Simulation summary

Co [#194], B at a vacancy trap site, FM order, CN(B–Co) = 12 by r2SCAN on rescaled RPBE geometries (remark: not checked against measurements; this functional tends to overestimate metals' moments) → binding energy of interstitial boron to the vacancy excluding ZPE (positive for attraction) 1.78 eV, Eb(B–vacancy) for interstitial B (positive = attractive, incl. RPBE ZPE) 1.88 eV